{"compound": "Al2AsSb", "space_group": "R3m", "system": "+0.8% biaxial strain in the (10-10) plane", "method": "PBE0@PBE", "calculated minimum direct band gap [eV]": 1.610}
{"compound": "orthorhombic VOTe", "space_group": "Cmmm", "method": "DFT-PBE", "net spin moment [μ_B/atom]": 0.47}
{"compound": "κ-Fe3AlC", "space_group": "Pm-3m", "method": "DFT-PBE", "remark": "doubtful; without LO-TO splitting", "highest optical phonon frequency at Γ [cm^-1]": 672}
{"compound": "Hf3N4", "space_group": "Fd-3m", "method": "MACE-MPA-0 (machine-learned potential)", "wavenumber of the lowest-lying optical phonon at the Brillouin zone centre (negative if imaginary) [cm^-1]": 40.90}
{"compound": "rhombohedral ScTaC2", "space_group": "R-3m", "method": "DFT-PBEsol", "bulk modulus [GPa]": 248}
{"compound": "rhombohedral Li2BiNbO6", "space_group": "R3", "system": "-1.5% biaxial strain parallel to (0001), zero out-of-plane strain", "method": "PBE0@PBE", "calculated energy gap [eV]": 3.93}
{"compound": "ZrSi", "space_group": "Cmmm", "method": "DFT (LDA)", "N(E) within ~0.2 eV of EF [states/eV per atom]": 0.462}
{"compound": "carbon (C)", "system": "two-dimensional (2D) nanosheet, uniaxial strain εyy = +2.25%, y in-plane and ⊥ shortest lattice vector", "method": "SCC-DFTB+LJ (tight binding)", "E_strained − E_unstrained [meV per atom]": 15.93, "2D uniaxial stress σ (positive in tension) [N/m]": 8.470}
{"compound": "monoclinic stannic oxide (SnO2)", "space_group": "C2/c", "method": "DFT-PBEsol", "remark": "doubtful", "hole effective mass mh* harmonically averaged over directions [m_0]": 1.486}
{"compound": "tetragonal FeCo2Ni", "space_group": "P4mm", "method": "DFT-PBE", "density [g/cc]": 8.686, "mean nearest-neighbour (NN) spacing [angstrom]": 2.476, "unit-cell parameter a [angstrom]": 2.502, "c-axis length [angstrom]": 7.097, "average nearest-neighbor distance at the 12-coordinate Ni site [angstrom]": 2.512}
{"compound": "HfTi3O8", "space_group": "C222", "method": "DFT-PBE", "calculated energy gap [eV]": 2.33}
{"compound": "tetragonal BVO4", "space_group": "I-4", "system": "[110] axis strained uniaxially by -0.8%", "method": "vdW-DF", "calculated energy gap [eV]": 2.79}
{"compound": "tetragonal lead titanium oxide", "space_group": "P4mm", "method": "DFT-PBEsol", "remark": "without LO-TO splitting", "highest optical phonon frequency at Γ [cm^-1]": 653, "observed": "highest zone-centre phonon 794 cm⁻¹ (tetragonal, single crystal, A1(LO3) mode, Raman)"}
{"compound": "tetragonal RbAgS", "space_group": "P4/nmm", "method": "DFT-PBEsol", "wavenumber of the lowest-lying optical phonon at the Brillouin zone centre (negative if imaginary) [cm^-1]": 56.17}
{"compound": "TlAlPAs", "space_group": "R3m", "method": "PET-OMat-S (machine-learned potential)", "remark": "without LO-TO splitting", "highest optical phonon frequency at Γ [cm^-1]": 356}
{"compound": "monoclinic Zn4HfSnO8", "space_group": "P2/m", "method": "MACE-MPA-0 (machine-learned potential)", "remark": "without LO-TO splitting", "highest optical phonon frequency at Γ [cm^-1]": 674}
{"compound": "MnCo2GaC", "space_group": "P4/mmm", "method": "DFT-PBE", "highest spin moment of any atom [Bohr magnetons]": 1.530}
{"compound": "cubic cesium lead tribromide", "space_group": "Pm-3m", "method": "CHGNet 0.3.0+D3(BJ) (machine-learned potential)", "remark": "without LO-TO splitting", "highest optical phonon frequency at Γ [cm^-1]": 115}
{"compound": "tetragonal TiGa8", "space_group": "I4/mmm", "method": "AM05", "remark": "doubtful: it includes the strain energy of another functional's geometry", "enthalpy of formation [eV atom⁻¹]": -0.06}
{"compound": "hexagonal RuPt", "space_group": "P-6m2", "system": "(11-20) in-plane biaxial strain of +3%", "method": "DFT-PBEsol", "average volume per atom [A^3/atom]": 14.7}
{"compound": "Sr2ZrRuO6", "space_group": "I4/m", "method": "DFT-PBEsol", "N(E) within ~0.2 eV of EF [states/eV per atom]": 0.270, "degree of spin polarisation around EF [%]": -96.19, "highest spin moment of any atom [Bohr magnetons]": 1.081}
{"compound": "trigonal AlCoTeSe", "space_group": "P3m1", "method": "DFT (LDA)", "N(E) within ~0.2 eV of EF [states/eV per atom]": 0.631, "Fermi velocity averaged over the Fermi surface [10⁵ m/s]": 4.528}
{"compound": "rhombohedral IrPt", "space_group": "R-3m", "system": "+3% biaxial strain parallel to (10-10), zero out-of-plane strain", "method": "DFT-r2SCAN", "N(E) within ~0.2 eV of EF [states/eV per atom]": 1.428, "Fermi velocity averaged over the Fermi surface [10⁵ m/s]": 4.500, "E_strained − E_unstrained [meV per atom]": 55.16, "average in-plane stress (σxx + σyy)/2 (tensile > 0) [GPa]": 18.17}
{"compound": "orthorhombic KLuHf2O6", "space_group": "Amm2", "system": "under 15 GPa pressure", "method": "B3LYP", "calculated minimum direct band gap [eV]": 6.527}
{"compound": "orthorhombic GaAl2N3", "space_group": "Immm", "method": "DFT-PBE", "εs": 28.5}
{"compound": "orthorhombic IrRh", "space_group": "Pmmm", "system": "[001] axis strained uniaxially by -1.5%", "method": "optB88-vdW", "N(E) within ~0.2 eV of EF [states/eV per atom]": 1.132}
{"compound": "trigonal In2TeSe", "space_group": "P3m1", "method": "rev-vdW-DF2", "c44 [GPa]": 9.51, "Poisson's ratio (Hill)": 0.268}
{"compound": "trigonal silicon dicarbide (SiC2)", "space_group": "P-3m1", "system": "(0001) in-plane biaxial strain of +1%", "method": "optB86b-vdW", "average volume per atom [A^3/atom]": 9.4}
{"compound": "rhombohedral Sc2MgO4", "space_group": "R3m", "system": "under 10 GPa pressure", "method": "rigid-ion Morse (force field)", "average volume per atom [A^3/atom]": 11.9}
{"compound": "AgAlS2", "space_group": "P3m1", "system": "+2% uniaxial strain along [1-100], other dimensions held", "method": "DFT-PBEsol", "mean nearest-neighbour (NN) spacing [angstrom]": 2.405, "shortest Ag–neighbor distance in the first coordination shell [angstrom]": 2.401, "longest Ag–X distance (X = first-shell neighbor) [angstrom]": 2.679}
{"compound": "trigonal Cd2Zn2S3Te", "space_group": "P3m1", "method": "DFT-HSE06", "calculated energy gap [eV]": 0.36}
{"compound": "MgZn2Te3", "space_group": "Imm2", "system": "+2% biaxial strain in the (001) plane", "method": "DFT-PBE", "hole effective mass mh* harmonically averaged over directions [m_0]": 0.246}